When a (001)-oriented CaZnP surface [#12] (6.3 Å thin film) is calculated with PET-MAD-S 1.6 (machine-learned potential), the surface energy is 0.56 J m-2.